Calculated properties

When Mg2Ti2Zr (I4/mmm) is calculated with DFT-r2SCAN, the lowest optical phonon frequency at Γ (imaginary shown as negative) is 122.4 1/cm.
When Ta3Mo5 (P4/mmm) is calculated with DFT-PBEsol, the lowest optical phonon frequency at Γ (imaginary shown as negative) is 67.15 1/cm, the phonon resistivity ρph perpendicular to c at T = 300 K is 4.277 μΩ·cm, the phonon-induced electrical resistivity in the c direction at 300 K is 5.759 μΩ·cm, the electron-phonon coupling constant λ is 0.230 and the electronic MFP λe (T = 300 K) is 20.23 nm.
When RuO4 (ruthenium tetroxide) (I-42m) (6 GPa) is calculated with HSE06+D3, the lowest optical phonon frequency at Γ (imaginary shown as negative) is 152.4 1/cm.
When NiAs-type IrSn (6 GPa) is calculated with GAM, the lowest optical phonon frequency at Γ (imaginary shown as negative) is 112.8 1/cm.